- CrRh3O6 [R3]: HSE calculated band-gap energy 2.78 eV